Computed values

| formula | case | method | mean Si-F bond length [Å] | mean Si-N bond length [Å] | shortest intermolecular F-H contact [Å] | shortest intermolecular Si-H contact [Å] | shortest intermolecular F-C contact [Å] |
|---|---|---|---|---|---|---|---|
| solid C6H16F4N2Si (SMILES C[N+]1(C)CC[N+](C)(C)[Si-2]1(F)(F)(F)F) | molecular P21 phase with a 2-formula-unit primitive cell | rev-vdW-DF2 | 1.682 | 2.059 | 2.27 | 3.13 | 2.99 |